{"formula": "Cs₃Sr(AsO₄)₂", "sg": "#12", "xc": "HSE06", "calculated minimum vertical gap between the valence and conduction bands [eV]": 2.20}
{"formula": "BaCoCm₂O₅", "sg": "#71", "xc": "r2SCAN+U", "calculated minimum vertical gap between the valence and conduction bands [eV]": 2.24, "calculated electronic band gap Eg with SOC included [eV]": 2.13}
{"formula": "Cs2Zn(N3)4", "sg": "Pca21", "xc": "HSE06", "calculated minimum vertical gap between the valence and conduction bands [eV]": 5.30, "calculated electronic band gap Eg with SOC included [eV]": 5.29}
{"formula": "Ba2RuO2Se2", "sg": "C2/m", "xc": "HSE06", "calculated minimum vertical gap between the valence and conduction bands [eV]": 2.01}
{"formula": "Tl₂SnF₄", "sg": "#11", "xc": "HSE06", "calculated minimum vertical gap between the valence and conduction bands [eV]": 3.38, "calculated electronic band gap Eg with SOC included [eV]": 3.12, "calculated minimum direct band gap with spin-orbit coupling [eV]": 3.34}
{"formula": "Ho₂Ru₂O₇ pyrochlore", "xc": "HSE06", "remark": "4f levels left out", "calculated minimum vertical gap between the valence and conduction bands [eV]": 1.77}
{"formula": "HfNAt", "sg": "#59", "xc": "HSE06", "calculated minimum vertical gap between the valence and conduction bands [eV]": 1.94, "calculated electronic band gap Eg with SOC included [eV]": 1.43, "calculated minimum direct band gap with spin-orbit coupling [eV]": 1.43}
{"formula": "Li₃Sr₂IrO₆", "sg": "#2", "xc": "HSE06", "calculated minimum vertical gap between the valence and conduction bands [eV]": 1.92}
{"formula": "CsMo₃Br₃Cl₄", "sg": "#163", "xc": "r2SCAN+U+rVV10", "calculated minimum vertical gap between the valence and conduction bands [eV]": 2.99}
{"formula": "Rb₂Ag₂PuSe₄", "sg": "#12", "xc": "HSE06", "calculated minimum vertical gap between the valence and conduction bands [eV]": 0.91}
{"formula": "Na3Ca2AmO6", "sg": "C2/m", "xc": "r2SCAN", "calculated minimum vertical gap between the valence and conduction bands [eV]": 1.39, "calculated electronic band gap Eg with SOC included [eV]": 1.17}
{"formula": "Zn(HF)2(AsF6)2", "sg": "P-1", "xc": "HSE06", "calculated minimum vertical gap between the valence and conduction bands [eV]": 7.58, "calculated electronic band gap Eg with SOC included [eV]": 7.49}
{"formula": "InAlN₂", "sg": "#33", "xc": "GW (G0W0@r2SCAN)", "calculated minimum vertical gap between the valence and conduction bands [eV]": 3.07, "quasiparticle weight at the valence band maximum": 0.77, "Z_CBM": 0.81, "calculated electronic band gap Eg with SOC included [eV]": 3.07, "calculated minimum direct band gap with spin-orbit coupling [eV]": 3.07, "measured": "Al0.5In0.5N (alloy, wurtzite, P63mc): optical gap = 2.56 eV (film, sputtered on sapphire, degenerate n-type 10^20-10^21 cm-3, Burstein-Moss shifted)"}
{"formula": "Sr3RhTi2O9", "sg": "P-3m1", "xc": "HSE06", "calculated minimum vertical gap between the valence and conduction bands [eV]": 1.39}
{"formula": "C₂₆H₂₄Cl₂CoN₄O₈", "sg": "#2", "xc": "HSE06", "calculated minimum vertical gap between the valence and conduction bands [eV]": 3.47}
{"formula": "Rb₂Li₂RhO₄", "sg": "#12", "xc": "HSE06", "calculated minimum vertical gap between the valence and conduction bands [eV]": 1.67}
{"formula": "CaZn₂(AsO₄)₂", "sg": "#2", "xc": "HSE06", "calculated minimum vertical gap between the valence and conduction bands [eV]": 4.99, "calculated electronic band gap Eg with SOC included [eV]": 4.94}
{"formula": "TeCl", "sg": "#12", "xc": "r2SCAN+rVV10", "calculated minimum vertical gap between the valence and conduction bands [eV]": 1.11, "calculated electronic band gap Eg with SOC included [eV]": 0.99}
{"formula": "KPr(SeO₄)₂", "sg": "#14", "xc": "r2SCAN", "remark": "4f levels left out", "calculated minimum vertical gap between the valence and conduction bands [eV]": 4.56}
{"formula": "ScCrO₂Br₂", "sg": "#25", "xc": "HSE06", "calculated minimum vertical gap between the valence and conduction bands [eV]": 3.16}
{"formula": "La2Si2O7", "sg": "C2/m", "xc": "r2SCAN", "calculated minimum vertical gap between the valence and conduction bands [eV]": 5.15}
{"formula": "RaPbF6", "sg": "R-3", "xc": "HSE06", "calculated minimum vertical gap between the valence and conduction bands [eV]": 5.53, "calculated electronic band gap Eg with SOC included [eV]": 5.31, "calculated minimum direct band gap with spin-orbit coupling [eV]": 5.43}
{"formula": "C16H16Cl2N4O6", "sg": "P-1", "xc": "HSE06", "calculated minimum vertical gap between the valence and conduction bands [eV]": 3.61, "calculated electronic band gap Eg with SOC included [eV]": 3.59}
{"formula": "KBiMnBr6", "sg": "P-31c", "xc": "HSE06", "calculated minimum vertical gap between the valence and conduction bands [eV]": 4.31, "calculated electronic band gap Eg with SOC included [eV]": 3.31}
{"formula": "PbNiTeO₆", "sg": "#163", "xc": "r2SCAN+U", "calculated minimum vertical gap between the valence and conduction bands [eV]": 1.53, "calculated electronic band gap Eg with SOC included [eV]": 1.29}
{"formula": "KCoO₂", "sg": "#129", "xc": "HSE06", "calculated minimum vertical gap between the valence and conduction bands [eV]": 3.25}
{"formula": "Mn5(AsO4)3Cl", "sg": "P63/m", "xc": "HSE06", "calculated minimum vertical gap between the valence and conduction bands [eV]": 3.49}
{"formula": "K₃Al₂Sb₃", "sg": "#63", "xc": "HSE06", "calculated minimum vertical gap between the valence and conduction bands [eV]": 1.09, "calculated electronic band gap Eg with SOC included [eV]": 1.08, "calculated minimum direct band gap with spin-orbit coupling [eV]": 1.08}
{"formula": "FeOF", "sg": "P21/c", "xc": "HSE06", "calculated minimum vertical gap between the valence and conduction bands [eV]": 3.73}
{"formula": "Dy2SiO4Se", "sg": "Pbcm", "xc": "HSE06", "remark": "4f levels left out", "calculated minimum vertical gap between the valence and conduction bands [eV]": 3.72}
{"formula": "Mn5(HAsO4)2(AsO4)2·4H2O", "sg": "C2/c", "xc": "HSE06", "calculated minimum vertical gap between the valence and conduction bands [eV]": 3.76}
{"formula": "AgCoF₃", "sg": "#12", "xc": "HSE06", "calculated minimum vertical gap between the valence and conduction bands [eV]": 2.76}